{"formula": "4H-SiC", "sg": "P63mc", "case": "S on C's site next to a vacancy of Si, 4H polytype, charge +1, spin 3/2, on the hexagonal site of Si and the quasi-cubic site of C, about Cs symmetry, nucleus: Si with 4 C at 1.84 to 1.89 Å, 1.84 Å from the atom with the most spin, mean of 4 alike", "xc": "HSE06 hybrid DFT", "remark": "a state with opposed spins is lower; the ground state is unsure; the isotropic part lacks core polarization", "isotropic ²⁹Si hyperfine coupling a [MHz]": 10.8, "axial ²⁹Si hyperfine coupling b (A∥ = a + 2b) [MHz]": 0.21}